First-principles data

r²SCAN molecular dynamics predicts that a recoiling Ga atom in GaSb in F-43m (bonded to 4 Sb, 144-atom cell at 0 K, kicked along [0.27 -0.77 1], 48° from pointing at a bonded neighbour, on a line that passes 1.1 Å from the Ga atom 4.2 Å ahead, one trajectory after a recoil of 7.57 eV) has a primary knock-on atom (PKA) kinetic energy E<sub>k</sub> at a simulation time of 5.19 fs of 7.37 eV, a primary knock-on atom (PKA) kinetic energy E<sub>k</sub> at a simulation time of 7.68 fs of 7.16 eV, a primary knock-on atom (PKA) kinetic energy E<sub>k</sub> at a simulation time of 12.78 fs of 6.56 eV, a primary knock-on atom (PKA) kinetic energy E<sub>k</sub> at a simulation time of 18.13 fs of 5.83 eV, a primary knock-on atom (PKA) kinetic energy E<sub>k</sub> at a simulation time of 26.81 fs of 4.88 eV and a primary knock-on atom (PKA) kinetic energy E<sub>k</sub> at a simulation time of 39.38 fs of 4.32 eV.